Computed values

Formula	Space group	Method	Remark	Energy of mixing from SrPd4Ag and SrPt4Ag in the F-43m structure [meV/atom]
SrPdPt3Ag	R3m	WC	doubtful: it includes the strain energy of another functional's geometry	-2.786